crystal  space group  functional  ρ [g/cc]  electronic DOS g(EF) [per eV per atom]
HfAu2  I4/mmm  OFR2  17.61  0.53